Ag9In2Bi [No. 123], neutral V_In, 24-atom cell
functional: rev-vdW-DF2
density of states within about 0.4 eV of the Fermi energy: 0.304 states/eV per atom

Pd2Pt3Te [No. 12]
functional: PET-OMat-S (machine-learned potential)
Debye temperature (elastic): 185.4 K

NpAl3 [No. 221], neutral V_Al, 32-atom cell
functional: GGA-PBEsol
remark: not the ground state
mean outward relaxation of the nearest neighbours around the defect: 0.000 angstrom
greatest distance moved by any host atom: 0.113 angstrom

dittmarite-type KH2MnPO5 (100) surface, 11.3 Å film
functional: GGA-PBEsol
remark: not the ground state
ionisation energy: 4.17 eV

TiNbNi2 [No. 74]
functional: TM
density of states within about 0.4 eV of the Fermi energy: 0.761 states/eV per atom

Pt12Ni3Cu [No. 123], Ag_Pt (site 3 of 5), 8.33% Ag
functional: OFR2
remark: doubtful
total spin magnetic moment of the cell: 3.762 μB

CaIrIn2 [Cmcm]
functional: PET-MAD-S 1.6 (machine-learned potential)
E_f: -0.56 eV/atom

CuAl2O4 [No. 141], Cd_Cu, 1 in 4
functional: PBEsol+DMFT
largest paramagnetic-state d-shell local moment at long times: 0.950 μB
largest instantaneous d-shell magnetic moment: 0.977 μB

CaYPd8B2 [No. 162]
functional: r²SCAN
a-axis lattice constant: 5.404 angstrom
c-axis length: 7.537 angstrom

HgGa4P4Se [No. 160]
functional: GGA-PBEsol
hole conductivity effective mass (directional harmonic mean): 0.237 m_e
Voigt–Reuss–Hill shear modulus: 40.40 GPa
modulus of elasticity (Hill average): 103.2 GPa
elastic stiffness coefficient c11: 136.5 GPa
elastic stiffness coefficient c12: 44.62 GPa

alpha-quartz GeO2 [No. 152], Te_Ge, 1 in 9
functional: r2SCAN+rVV10
ΔE_sub: 3.18 eV

ZnSe [No. 21]
functional: HSE
strong optical absorption onset E_onset at 10 μm⁻¹: 3.562 eV
reflectance (589 nm): 25.82 %
589 nm refractive index: 3.061
k at 589 nm: 0.113
193 nm refractive index: 2.287
k at 193 nm: 2.451
measured: ZnSe (F-43m): refractive index 2.4 (mean value)

Nb3Cu [No. 223]
functional: PBEsol+DMFT
largest paramagnetic-state d-shell local moment at long times: 0.200 μB
largest instantaneous d-shell magnetic moment: 1.754 μB
quasi-particle mass in units of the bare band mass: 1.160

La3Ni2N3P2 [I4/mmm], (100) surface, 7.5 Å film
functional: SevenNet-0 (machine-learned potential)
surface formation energy: 0.85 J/m^2

MgGeP2 [I-42d], Nb substituting for Ge, 1 in 8
functional: BEEF-vdW
total spin magnetic moment of the cell: 0.998 μB
maximum spin magnetic moment on a single atom: 0.560 μB

Sr2Ag (110) surface [No. 12], 12.0 Å film
functional: GGA-PBEsol
density of states within about 0.2 eV of the Fermi energy: 0.802 states/eV per atom

PtNi2 (100) surface [No. 12], 15.4 Å film
functional: r²SCAN
magnetization M: 0.73 μ_B/atom

GeSi6C [No. 38], Sn_Si (next to 1 C), 1 in 24
functional: DFT-LDA
remark: doubtful: it includes the strain energy of another functional's geometry
ΔE_sub: 0.80 eV

CdZnSe2 (100) surface [No. 31], 8.2 Å film
functional: HSE
average nearest-neighbour interatomic distance: 2.465 angstrom
separation of the film's two opposite outermost atomic planes: 6.855 angstrom
shortest interatomic contact: 2.386 angstrom

Cd3InAlO6 [R3m], neutral Cd vacancy (site 1 of 3), 33-atom cell
functional: GGA-PBEsol
calculated widest gap in the density of states around EF: 0.605 eV
calculated occupied-unoccupied gap: 0.000 eV

TaCrN [No. 157], C_N (site 2 of 2), 1 in 9
functional: BEEF-vdW
density of states within about 0.4 eV of the Fermi energy: 0.745 states/eV per atom

MgScNi4 [No. 216], neutral Sc_Mg, 24-atom cell, from the pure elements
functional: optB86b-vdW
remark: doubtful: it includes the strain energy of another functional's geometry
ΔEf: -0.61 eV

Zr2IrNi3Si4 [P-4m2], neutral H interstitial, 40-atom cell, from the pure elements
functional: r²SCAN
ΔEf: 0.78 eV

D019 Ti3Sn
functional: r2SCAN+SOC
calculated band-gap energy: 0.00 eV